Simulation summary

| crystal | space group | case | method | remark | result |
|---|---|---|---|---|---|
| amorphous oxide with a metal composition of In:Ga:Zn = 1:1:4 | - | O atom (bonded to 1 In, 2 Ga and 1 Zn; 2.70 Å from the defect) at interstitial H (charge -1; as H on metal; nearest metals Zn at 1.7 Å, In at 1.8 Å, Zn at 2.6 Å, Ga at 3.2 Å and Zn at 3.2 Å) | HSE06 on r²SCAN geometries | such values missed their lab check; a learned potential made the glass; usually not the lowest form at this charge | quadrupole coupling C_Q of ¹⁷O 1.03 MHz |
| interstitial C near the interface of SiO2 on the polar faces of 4H-SiC | - | 2.4 Å into the 4H-SiC from interface 2, the C face, (000-1), of 4H-SiC against SiO2, bonded to 2 C at charge +2, bonded to 2 C + 2 Si at charge -2 | HSE | one site in one model; this method missed its lab check | vertical level above valence band of 4H-SiC (charge 0 to -1) 3.58 eV; relaxation energy after the vertical transition (charge 0 to -1) 0.75 eV; vertical level above valence band of 4H-SiC (charge -1 to 0) 2.01 eV; relaxation energy after the vertical transition (charge -1 to 0) 0.81 eV; mass-weighted displacement ΔQ between the charge states (0/-1) 1.8 amu^½ Å |
| dissociation of adsorbed CoO into adsorbed Co and O on Co(0001) | - | - | harmonic transition-state theory on r²SCAN+rVV10//rev-vdW-DF2 | the same calculation in rev-vdW-DF2 missed its lab check on barriers; the saddle has no imaginary mode on a rigid slab | log10 of the forward rate constant in s⁻¹ (200 °C) 10.4; log10 of the forward rate constant in s⁻¹ (300 °C) 10.8; log10 of the forward rate constant in s⁻¹ (400 °C) 11.0; log10 of the backward rate constant in s⁻¹ (300 °C, per site at unit coverages) 11.0 |
| O-site vacancy in an amorphous InGaZnO4 model cooled at 270 K/ps | - | avg. over sites | HISS | a learned potential made the glass; not checked against measurements; some of its traps are shallow in r2SCAN, and may ionise in a larger cell | transition level below conduction band (+2/0) 0.19 eV; transition level below conduction band (+2/0, after any downhill hop at each charge) 0.13 eV; transition level below conduction band (+2/0, with both charges kept at one site) 0.35 eV |
| Cu | Fm-3m, No. 225 | arsenic on the copper sublattice at the γus configuration for (111) slip by 1/6[11-2] | r²SCAN | - | Bader charge of As (on the site nearest the fault plane) -0.38 e; distance from As to its nearest atom (on the site nearest the fault plane) 2.506 Å; Bader charge of As (far from the fault) -0.38 e; distance from As to its nearest atom (far from the fault) 2.561 Å; relaxation volume (far from the fault) 5.1 Å³ |
| antipolar orthorhombic Pbca ZrO2 with cation fractions of 3.12% calcium and 3.12% molybdenum | - | stress-free, Zr30CaMoO64 SQS supercell, one configuration | r²SCAN+rVV10 | - | effective coordination number of O 3.4; mean bond length of O 2.138 Å |
| isolated potassium adatom on an unsupported 2H-MoS2 monolayer | - | - | r²SCAN+rVV10+SOC | a shallow level, mostly set by the cell's size; depends on the cell's size; such values missed their lab check | transition level above valence band (+1/0) 1.37 eV; transition level below conduction band (+1/0) 0.36 eV; transition level relative to the vacuum level (+1/0) -4.76 eV |
| amorphous MoO3 with 4.1 OH per nm² (a model of molybdenum's native oxide) | - | (benzene)(1,3-cyclohexadiene)ruthenium adsorbed, 1.46 nm² cell | transition-state theory on r²SCAN+rVV10 | not checked against measurements; one patch of a glass that a learned potential made | Arrhenius activation energy of molecular desorption (250 °C) 1.67 eV; log10 of the prefactor of molecular desorption in s⁻¹ (250 °C) 18.3; log10 of the rate constant of molecular desorption in s⁻¹ (150 °C) -1.6; log10 of the rate constant of molecular desorption in s⁻¹ (250 °C) 2.2; log10 of the rate constant of molecular desorption in s⁻¹ (350 °C) 4.8; log10 of the rate constant of molecular desorption in s⁻¹ (450 °C) 6.6 |
| amorphous indium-gallium oxide (1:5 In:Ga) | - | O atom (bonded to 1 In and 2 Ga at 1.84 to 2.30 Å), defect-free, melt-quenched sample 1 | HSE06 on r²SCAN geometries | such values missed their lab check; a learned potential made the glass | quadrupole coupling C_Q of ¹⁷O 4.54 MHz |
| gas-phase electron-impact dissociative ionization ZrF4(NH3) + e⁻ → F⁺ + ZrF3(NH3) + 2e⁻ | - | - | ωB97M-V//ωB97X-D3(BJ) | not checked against measurements | thermochemical threshold energy at 0 K 24.21 eV |
| gas-phase dissociative electron attachment e⁻ + Sc(OMe)2 → Sc(OMe)⁻ + OCH3 | - | - | CCSD(T)//ωB97X-D3(BJ) | not checked against measurements | thermochemical threshold energy at 0 K 4.35 eV |
| adsorbed SiH2F2 on Mo(111) | - | - | optB88-vdW//rev-vdW-DF2 | the same calculation in rev-vdW-DF2 missed its lab check on binding energies; some starts fell apart, so it may be short-lived | harmonic free energy of adsorption at 10 Pa (200 °C) -0.24 eV; harmonic free energy of adsorption at 10 Pa (300 °C) 0.01 eV; harmonic free energy of adsorption at 10 Pa (400 °C) 0.26 eV |
| interstitial B at the coincidence interface of RuAl(110) with Si-terminated 3C-SiC(111) | - | energetically preferred site, 1.64 nm² of interface per solute atom, 13:20 surface cells matched at 16.1°, mismatch strain of 0.8% and -1.3% taken up by SiC | r²SCAN | an idealized interface, with no sites tried inside the SiC; the host has moments that may be an artifact | shortest B-C distance from the solute 1.61 Å; shortest B-Ru distance from the solute 2.05 Å; shortest B-Si distance from the solute 2.06 Å; Bader charge of the B solute -0.06 e; Voronoi volume of the B solute 8.9 Å³ |
| CuNbTe2 | P21/m, No. 11 | r2SCAN-optimized geometry with lattice parameters b < a < c | HSE06 + Boltzmann transport with a constant mean free path | not checked against measurements | transverse orbital magnetoresistance Δρ/ρ (averaged over three axes, with field times mean free path at 100 T nm) 2.0 %; transverse orbital magnetoresistance Δρ/ρ (averaged over three axes, with field times mean free path at 1000 T nm) 58 %; longitudinal orbital magnetoresistance Δρ/ρ (averaged over three axes, with field times mean free path at 100 T nm) 1.1 %; longitudinal orbital magnetoresistance Δρ/ρ (averaged over three axes, with field times mean free path at 1000 T nm) 25 % |
| single gas-phase pair of neutral Nb and I atoms | - | lowest electronic state found, head-on collision, vs. center-of-mass energy | scalar-relativistic Hartree-Fock | not checked against measurements | distance of closest approach (at 1000 eV) 0.710 Å; distance of closest approach (at 3000 eV) 0.506 Å |
| gas-phase reaction Al(CH3CH(CH3)O)(CH3)2 + Si(NH2)(OSiH3)3 → Al(NHSi(OSiH3)3)(CH3CH(CH3)O)(CH3) + CH4 | - | second reactant: a molecular model of an amino group on oxide; surface modeled: silicon oxynitride | transition-state theory with Eckart tunneling on PW6B95-D3(BJ)//ωB97X-D3(BJ) | not checked against measurements; overstated, as the saddle lies below the reactants | log10 of the rate constant in cm³ molecule⁻¹ s⁻¹ (100 °C, high-pressure limit) -18.0; log10 of the rate constant in cm³ molecule⁻¹ s⁻¹ (200 °C, high-pressure limit) -18.1; log10 of the rate constant in cm³ molecule⁻¹ s⁻¹ (300 °C, high-pressure limit) -18.2; log10 of the rate constant in cm³ molecule⁻¹ s⁻¹ (400 °C, high-pressure limit) -18.2 |
| Sc-doped polar orthorhombic (Pca2_1) ZrO2 with Sc on 6.25% of cation sites, compensating vacancies on 1.56% and uncompensated vacancies on 1.56% of the O sites | - | stress-free, Zr30Sc2O62 SQS supercell, one configuration | r²SCAN | not checked against measurements | lattice constant a 5.270 Å; lattice constant b 5.068 Å; lattice constant c 5.101 Å |
| Si-terminated bare CoSi2(111) surface (outermost trilayer Si-Co-Si) | - | Co atom (in C4CoO4; bonded to 4 C, and to Si of the surface; Co-C 1.76 to 1.83 Å, Co-surface Si 2.46 Å) of reacted Co2(CO)8 (split into 2 × C4CoO4 (on Co and Si)), θ = 0.91 nm⁻² | RPBE ΔSCF on r²SCAN+rVV10 geometries | not checked against measurements; other products may be lower; less sure for a transition metal in a compound | core-level Co 2p3/2 binding-energy shift (relative to Co bonded to 5 C and Co in gaseous Co2(CO)8, after adding the adsorbate-free surface's work function) -1.84 eV |
| gas-phase dissociative ionization e⁻ + SnHMe2 → SnHMe⁺ (rearranged) + CH3 + 2 e⁻ | - | - | r²SCAN-D4//ωB97X-D3(BJ) | not checked against measurements | thermochemical threshold energy at 0 K 8.88 eV |
| SiO2 on Si0.75Ge0.25(001) strained to Si | - | Si atom (bonded to 4 O at 1.60 to 1.63 Å; 3.1 Å from the defect's centre; 1.4 Å into the amorphous SiO2 from the interface) at interstitial H (charge -1; 3.3 Å into the amorphous SiO2 from the interface) in a stack | HSE06 ΔSCF | atoms' shifts narrowly missed their lab check; one small model of the interface; the alloy is an ordered stand-in; a bond of the stack has broken; the frozen core made Si's shifts 12% too large in test molecules | core-level Si 2p binding-energy shift (relative to the same atom without the defect) -0.32 eV |
| F-substituted anatase TiO2(101), with 7.8 O/nm² of the initially bare surface replaced by 2 F per O | - | A = 1.16 nm² per surface cell | r²SCAN+rVV10 | a rebuilt layer, which a real surface needn't reach; from a provisional projection | mean F-Ti ICOHP (added F bonded to 1 Ti) -6.50 eV; mean F-Ti bond order ICOBI (added F bonded to 1 Ti) 0.99 |
| amorphous HfO2 with 6.7 OH/nm² | - | reaction O-H* + Ru(EtCp)2 → O-Ru(EtCp)* + EtCpH (Ru(EtCp)2 = bis(ethylcyclopentadienyl)ruthenium) at a full inhibitor layer of (dimethylamino)trimethylsilane (bound by SiMe3(NMe2) + H* → SiC3H9* + C2H7N; 2.5 per nm²), less one molecule per cell,, slab cell with a surface area of 1.19 nm² | optB88-vdW//r²SCAN+rVV10 | not checked against measurements; one patch of a glass that a learned potential made | reaction energy (from the separated reactants to the adsorbed products) 0.52 eV; reaction energy (from the separated reactants to the separated products) 1.12 eV |
| aqueous half-reaction [Pt(OH)6]²⁻ + 2 H⁺ + 2 e⁻ ⇌ [Pt(OH)4]²⁻ + 2 H2O | - | - | ωB97M-V/SMD//B3LYP-D4 with 12 explicit outer waters | the method's mean absolute error on like measurements is 0.19 V | standard reduction potential vs SHE 0.75 V |
| antipolar orthorhombic Pbca ZrO2 with cation fractions of 9.38% aluminum and 9.38% vanadium | - | stress-free, Zr26Al3V3O64 SQS supercell, one configuration | LDA | not checked against measurements | shortest edge of the pseudocubic cell 4.934 Å; middle edge of the pseudocubic cell 5.006 Å; longest edge of the pseudocubic cell 5.155 Å |
| gas-phase dissociative electron attachment e⁻ + AlMe2(NH2) → AlMe(NH2) + CH3⁻ | - | - | CCSD(T)//ωB97X-D3(BJ) | not checked against measurements | thermochemical threshold energy at 0 K 3.52 eV |
| amorphous SiO2 with one OH group to six Si (modelled as Si36O75H6) | - | reaction Si-OH + NH3 → Si-NH2 + H2O of one molecule with one Si-OH bond, at the bond with the lowest transition state found | r²SCAN on r²SCAN+rVV10 geometries | barely checked against measurements; the glass is a bond-switching model; probably about 0.2 eV too low, to judge by coupled cluster on molecules | activation barrier (from the molecule's lowest state beside the bond) 1.18 eV |
| gaseous GeF3(NH2) | - | name: aminotrifluorogermane | r²SCAN-D4//ωB97X-D3(BJ) | not checked against measurements | vertical ionization energy 11.45 eV; adiabatic ionization energy 10.56 eV; adiabatic electron affinity 0.87 eV; anion vertical detachment energy 3.11 eV |
| the gas-phase dissociative electron attachment e⁻ + MgClI → MgCl + I⁻ | - | - | CCSD(T)//ωB97X-D3(BJ) | not checked against measurements | thermochemical threshold energy at 0 K 0.43 eV |
| 180-degree domain wall lying in (010) in ferroelectric Pca21 ZrO2 | - | Pbca-like wall (tetragonal pattern reversed, polar layers in register), -2% biaxial strain across the polar axis | r²SCAN+rVV10 | - | mean bond length of Zr (inside a domain) 2.143 Å; mean bond length of Zr (at the wall) 2.141 Å; mean bond length of Zr (at the moving wall's transition state) 2.130 Å |
| Si(001)-2x1:H | - | reaction Si3H8(g) + H* → SiH3* + Si2H6(g) (exchange with a surface group; the molecule's Si atom gives one of its own H atoms to the leaving group, and takes the surface's) at a surface Si atom, lateral cell area of 2.36 nm² | transition-state theory on r²SCAN+rVV10 | not checked against measurements | log10 of the rate of crossing the barrier in s⁻¹ (from the gas at 1 Torr, per free site, 400 °C) -10.2; log10 of the rate of crossing the barrier in s⁻¹ (from the gas at 1 Torr, per free site, 600 °C) -7.6; log10 of the rate of crossing the barrier in s⁻¹ (from the gas at 1 Torr, per free site, 800 °C) -5.9; log10 of the rate of crossing the barrier in s⁻¹ (from the gas at 1 Torr, per free site, 1000 °C) -4.7; log10 of the rate constant of crossing the barrier in s⁻¹ (from the adsorbed state, 400 °C) -1.1; log10 of the rate constant of crossing the barrier in s⁻¹ (from the adsorbed state, 600 °C) 2.0 |
| the reaction CH2NH2* → CH2* + NH2* on Ru(0001) | - | - | optB88-vdW//rev-vdW-DF2 | not checked against measurements | reaction energy (each species adsorbed separately) -0.37 eV |
| wurtzite AlN | P63mc, No. 186 | Se_{N}, +1 charge state, 1 × 10²⁰ defects per cm³, excluding phonon scattering by free carriers | HSE06 (partly with r²SCAN force constants) + T-matrix and Boltzmann transport | the same calculation in r2SCAN missed its lab check on dopants that give free carriers | mean phonon-defect scattering rate from the mass change alone (2 THz) 0.82 ns⁻¹; mean phonon-defect scattering rate from the mass change alone (3 THz) 5.6 ns⁻¹; mean phonon-defect scattering rate from the mass change alone (4 THz) 30 ns⁻¹; mean phonon-defect scattering rate from the mass change alone (6 THz) 200 ns⁻¹; mean phonon-defect scattering rate from the mass change alone (8 THz) 60 ns⁻¹; mean phonon-defect scattering rate from the mass change alone (12 THz) 89 ns⁻¹ |